Simulation summary

B_i migration along the (011) twin boundary of C54-phase TiSi2, with a the shortest axis and c the longest by r2SCAN meta-GGA (remark: not checked against measurements) -> energy change on moving the defect from bulk TiSi2 to the boundary (negative if energetically favourable) -0.09 eV